- MnHfO₃ [R-3], in the MnPtO₃ lattice: r2SCAN magnetic moment 0.00 μB per atom
- In4NPSb2 [I-4]: LDA volume 25.7 Å³ per atom
- CoPt₄Ni [P4/mmm], +1.5% [100] uniaxial strain: LDA density of states within about 0.2 eV of the Fermi level 1.431 states/eV per atom, spin polarisation near the Fermi level -30.66 %, largest spin moment on one atom 1.858 μB
- Ba₂LaFeO₆ [Fm-3m]: r2SCAN (remark: not the ground state) volume 14.8 Å³ per atom
- Pd₅CdP [P4/mmm]: r2SCAN density 10.35 g/cm³, mean distance to the nearest neighbour 2.518 Å, lattice constant a 3.935 Å, lattice constant c 6.998 Å, mean distance from the Cd site to its 12 nearest neighbours 2.848 Å
- CoCuSn₈ [C222]: PBEsol (remark: without LO-TO splitting) highest zone-center phonon 198 cm⁻¹
- InGa5Sb6 [P3m1], -1% biaxial strain in the (10-10) plane: PET-OMat-S (machine-learned potential) energy relative to the unstrained cell 1.685 meV/atom, mean in-plane stress, positive in tension -0.881 GPa
- Li2CuGaF6 [C2/m]: PBEsol+D3(BJ) theoretical band gap 2.35 eV
- AgNbWAl₉ [Fmm2]: PBEsol theoretical band gap 0.00 eV
- LaAuAs [P6₃/mmc]: HSE06 volume 23.8 Å³ per atom
- Ag₂Rh₅ [I4/mmm], +1% [001] uniaxial strain: PBEsol theoretical band gap 0.00 eV
- HfTaWMo [Pmmm], in the TiTaWMo lattice: r2SCAN lowest optical phonon at the zone centre (negative if imaginary) 129.8 cm⁻¹, electron-phonon coupling constant λ 0.779, electrons' mean free path at 300 K 5.113 nm
- IrPt₄ [I4/m]: N12 density of states within about 0.2 eV of the Fermi level 1.619 states/eV per atom
- YRhP [P-62m]: PBEsol density of states within about 0.2 eV of the Fermi level 0.690 states/eV per atom, shear modulus (Hill average) 57.71 GPa, Young's modulus (Hill average) 154.1 GPa, elastic constant C11 203.3 GPa, elastic constant C12 113.4 GPa, elastic constant C13 135.0 GPa
- ZrNbAl₆ [C2/m]: SevenNet-l3i5 (machine-learned potential) formation energy -0.46 eV per atom
- ScCuGe [P-62m]: HSE06 (remark: doubtful: it includes the strain energy of another functional's geometry) formation energy -0.74 eV per atom